Computed values

HSE06 ΔSCF on r2SCAN geometries run on amorphous InGaZnO4, In atom (with a share of the trapped electrons; neighbours O at 2.12, 2.15 and 2.19 Å; nearest metal Zn at 2.63 Å; 3.6 Å from the defect) at interstitial H (charge -1; as a hydroxyl; nearest metals Ga at 2.2 Å, Zn at 2.4 Å, Ga at 2.4 Å, In at 2.9 Å and Ga at 3.0 Å) (remark: not checked against measurements; a learned potential made the glass; metals trap two of the electrons, and in HSE06 such forms are almost never as stable as charge +1; includes a lasting rearrangement of the glass; without the cell's charged background, about 0.2 eV higher per unit of positive charge) finished: In 3d core-level shift (CLS) from the mean In binding energy in the pristine film = -0.47 eV